According to HSE12, BaZnOS (barium zinc oxysulfide) (P3m1, No. 156) has a theoretical electronic band gap of 3.91 eV. Experiment gives BaZnOS (orthorhombic) a band gap of 3.9 eV. According to HSE06, the (11-20) surface of InCdTiCl6 (P312) (9.9 Å film) has a theoretical electronic band gap of 2.75 eV. At the PBEsol level, Ag$_3$Zn$_2$ (C2/m, No. 12) shows a theoretical electronic band gap of 0.00 eV. According to PBEsol+SOC, a (001) film of HfNb6Mo2 (about 9 Å thick (on the ordered crystal's own axes), with V for the outermost Nb) has a theoretical electronic band gap of 0.00 eV. According to HSE06, V8Ir (I4/mmm) has a theoretical electronic band gap of 0.00 eV. According to HISS, the (10$\bar{1}$1) facet of Al$_7$Ta$_6$ (R$\bar{3}$m, No. 166) (13.1 Å thick film) has a theoretical electronic band gap of 0.00 eV. According to GW (G0W0 from PBE), Cs$_2$GeCl$_3$Br (Fmm2, No. 42) has a theoretical electronic band gap of 2.73 eV. At the r²SCAN+D3(BJ)-ATM level, the (110) facet of AlCu$_8$ (I4/mmm, No. 139) (10.8 Å thick film) shows a theoretical electronic band gap of 0.00 eV.